formula  symmetry  system  functional  remark  result
hexagonal Ho3CuSiS7  P63  at a temperature of 600 K  r2SCAN  -  cutoff frequency for 50% of the phonon heat transport in 100 nm grains 42 cm-1; cutoff frequency for 90% of the phonon heat transport in 100 nm grains 113 cm-1
GdZrF7  P21  Zr 3d core level, reference: zirconium, in space group 194  r2SCAN  -  VBM-referenced binding energy (BE) 179.99 eV; core-electron binding energy shift (ΔCEBE) 1.19 eV; initial-state contribution to the binding energy shift -2.28 eV; final-state part of the XPS binding energy shift 3.47 eV
orthorhombic Cu2NiSiS4  Fmm2  at a temperature of 300 K  r2SCAN  -  lattice heat conductivity 7.3 W/(m K); isotopically pure lattice thermal conductivity 7.3 W/(m K); κph with boundary scattering for 100 nm grains 3.4 W/(m K); lattice component of thermal diffusivity 3.5 mm²/s; CV 2.09 MJ/(m³ K); heat-capacity-weighted relative anharmonic linewidth (% of phonon frequency) 2.1
Cd2P3I  C2/c  holes  r²SCAN with spin–orbit coupling  -  maximum PF/τ at 300 K with a Seebeck coefficient of at least 100 μV/K in magnitude 9.4 ×10¹⁰ W/(m K² s)
hexagonal molybdenum sulfoselenide  P-6m2  -  r²SCAN and r²SCAN+rVV10  -  electronic contribution to the dielectric constant 12.5; ε0 − ε∞ 0.21; optical refractive index 3.53; linear birefringence 1.418; optical reflectivity at photon energies below Eg 0.312; optical polarizability 11.0 Å³ per formula unit
rhombohedral Ni3Sn4  R-3m  -  r2SCAN  -  rms thermal displacement of Ni atoms parallel to c at 298 K 0.078 Å; u_rms of Ni perpendicular to c at 298 K 0.085 Å; rms thermal displacement of Sn atoms parallel to c at 298 K 0.085 Å; u_rms of Sn perpendicular to c at 298 K 0.080 Å
hexagonal RbSr(CO3)F  P-6m2  -  r2SCAN  signs depend on the cell's orientation  Pockels tensor component r22 (electronic part) -1.37 pm/V
BaSeS2  P-421m  -  r²SCAN and r²SCAN+rVV10  signs depend on the cell's orientation  Pockels tensor component r63 (electronic part) 0.16 pm/V; Pockels tensor component r41 (electronic part) 0.17 pm/V
rhombohedral Sr3CdPtO6  R-3c  at a temperature of 300 K  r2SCAN  -  median free path of the heat carriers 28 nm; median vg (heat carriers) 2.7 km/s; median relaxation time τ of the heat carriers 8.7 ps
monoclinic La2ZnPtO6  P21/c  -  r2SCAN  -  band center of the strongest IR absorption 395 cm-1; intensity of the strongest infrared line 1040 km/mol; sum of IR intensities 7619 km/mol; highest polar LO phonon frequency 639 cm-1
cubic ordered ZnTe0.125Se0.875  F-43m  mobile electrons  PBEsol on HSE06 bands  -  300 K drift mobility 750 cm2/V·s; density-of-states-weighted mobility at 300 K 38 cm2/V·s; diffusion coefficient D at 300 K 19 cm²/s; carrier momentum relaxation time τm at T = 300 K 62 fs; acoustic-mode share of the electrical resistance to the nearest 5 per cent 0.00; conductivity effective mass at 300 K 0.14 m0
orthorhombic RuIrO4  Cmmm  -  r2SCAN  -  vibrational Helmholtz energy A_vib at 50 K 81 meV per atom; vibrational Helmholtz energy A_vib at 100 K 80 meV per atom; vibrational Helmholtz energy A_vib at 200 K 74 meV per atom; vibrational Helmholtz energy A_vib at 298 K 62 meV per atom; vibrational Helmholtz energy A_vib at 600 K -7 meV per atom; vibrational Helmholtz energy A_vib at 1000 K -153 meV per atom
monoclinic ScNbS4  C2/m  -  r²SCAN with spin–orbit coupling  The undoped crystal's own electrons and holes change the coefficient by 10 μV/K or more up to 10²⁰ per cm³ at 300 K, up to 10²⁰ at 600 K and up to 10²⁰ at 900 K, and the second set's often at heavier doping and lower temperature too. Those values, of which some even have their sign reversed, hang on the gap, and on giving electrons and holes the same relaxation time. r2SCAN usually makes a gap too narrow. HSE06 gives these bands a gap of 0.32 eV  Seebeck coefficient α without doping (third most conductive axis, T = 300 K) 96 uV/K; Seebeck coefficient α without doping (third most conductive axis, T = 600 K) 197 uV/K; Seebeck coefficient α without doping (third most conductive axis, T = 900 K) 242 uV/K
monoclinic TeSe2  P21  mobile electrons  HSE06 with spin–orbit coupling  -  Seebeck coefficient at 900 K and a carrier concentration of 1e+18 cm⁻³ -674 uV/K; Seebeck coefficient at 900 K and a carrier concentration of 1e+19 cm⁻³ -482 uV/K; Seebeck coefficient at 900 K and a carrier concentration of 1e+20 cm⁻³ -288 uV/K; Seebeck coefficient at 900 K and a carrier concentration of 1e+21 cm⁻³ -116 uV/K
monoclinic La3Ni4Ga2  C2/m  -  r2SCAN  -  rms vibrational amplitude of lanthanum along a single axis at T = 298 K 0.111 Å; rms vibrational amplitude of nickel along a single axis at T = 298 K 0.112 Å; rms vibrational amplitude of gallium along a single axis at T = 298 K 0.102 Å
Ca(VO)2(PO4)2  Fdd2  -  r²SCAN+U  without LO-TO splitting  highest Γ-point phonon frequency 1137 cm-1
hexagonal Mg4RhPtSi2  P-6m2  -  r2SCAN  -  relative increase in electrical resistivity with temperature at 300 K 0.39 % per K; ρ(77 K) 0.99 μΩ-cm; electrical resistivity ρ at 300 K of a 8 nm wire oriented along the most favourable of the three axes 14 μΩ-cm; current-weighted carrier mean free path ℓ (300 K) 26 nm; Drude relaxation time at 300 K 26 fs; Wiedemann–Franz electronic thermal conductivity at 300 K 91 W/(m K)
tetragonal Cs2KMnF6  I4/mmm  -  r²SCAN+U  -  mass-specific isochoric heat capacity at 298 K 0.474 J/(g K)
Sr2AgAl3  Cm  -  r2SCAN  -  Tc (μ* = 0.10) 2.2 K; Tc (μ* = 0.16) 0.76 K
tetragonal La2Pd2O5  P42/m  mobile holes (h⁺)  r²SCAN with spin–orbit coupling  The undoped crystal's own electrons and holes change the coefficient by 10 μV/K or more up to 10¹⁸ per cm³ at 900 K, and the second set's often at heavier doping and lower temperature too. Those values hang on the gap, and on giving electrons and holes the same relaxation time. r2SCAN usually makes a gap too narrow. HSE06 gives these bands a gap of 2.84 eV; The holes are so heavy that they may hop rather than move in bands, which the calculation assumes  maximum PF/τ at 300 K 6.8 ×10¹⁰ W/(m K² s); maximum PF/τ at 600 K 8.3 ×10¹⁰ W/(m K² s); maximum PF/τ at 900 K 9.5 ×10¹⁰ W/(m K² s)
orthorhombic Nd3SbO7  Cmcm  -  r2SCAN  -  first moment of the normalized neodymium partial phonon density of states 138 cm-1; first moment of the normalized antimony partial phonon density of states 240 cm-1; first moment of the normalized oxygen partial phonon density of states 410 cm-1
Ba4SnSb4  P42/nmc  at 600 K  r²SCAN+rVV10  -  size of cubic forces relative to harmonic forces in per cent for classical thermal motion 30; percentage share of four-phonon interactions in the scattering of heat-conducting phonons 12; 100 × κC/(κP + κC) 23
orthorhombic europous iodide  Pbca  at a temperature of 300 K  r²SCAN+rVV10  -  lattice heat conductivity 0.66 W/(m K); isotopically pure lattice thermal conductivity 0.66 W/(m K); κph with boundary scattering for 100 nm grains 0.56 W/(m K); lattice component of thermal diffusivity 0.64 mm²/s; CV 1.03 MJ/(m³ K); heat-capacity-weighted relative anharmonic linewidth (% of phonon frequency) 3.4
orthorhombic Al3O3N  Pnma  mobile electrons  HSE06 with spin–orbit coupling  -  Seebeck coefficient at 300 K and a carrier concentration of 1e+18 cm⁻³ -366 uV/K; Seebeck coefficient at 300 K and a carrier concentration of 1e+19 cm⁻³ -179 uV/K; Seebeck coefficient at 300 K and a carrier concentration of 1e+20 cm⁻³ -52 uV/K